Simulation summary

HSE06@PBE predicts that the (100) face of sellaite (magnesium fluoride) (film thickness 11.6 Å) has an electron affinity of 2.60 eV.

DFT-PBE gives the (010) face of HZO (HfZrO4) (#11) (film thickness 3.6 Å) an electron affinity of 2.47 eV.

DFT-PBE predicts that the (11-20) surface of InGaNAs (P3m1) (7.4 Å film) has an electron affinity of 4.38 eV.

Measurements on SnS2 (P-3m1) find an electron affinity of 4.2 eV. PBE0@PBE gives a 2D sheet of berndtite (tin disulfide) (#164) (5L) an electron affinity of 4.68 eV.

PBE+D3(BJ) gives a sheet of BiSb5Te9 (Cm) (1 layer) an electron affinity of 4.20 eV.

DFT-r2SCAN predicts that the (110) face of zincblende GeSi (#216) (H-passivated thin film, t = 3.9 Å) has an electron affinity of 2.70 eV.

HSE06@PBE gives the (100) face of BiO8Si2Ta (#119) (film thickness 6.9 Å) an electron affinity of 3.34 eV.

r²SCAN+D3(BJ) predicts that the (11-20) face of sodium tin nitride (NaSnN) (#186) (film thickness 6.6 Å) has an electron affinity of 2.59 eV.